## BiZn2Ti2La4As3O4 (space group Fmm2)
SevenNet-l3i5 (machine-learned potential) results
formation enthalpy: -1.86 eV/atom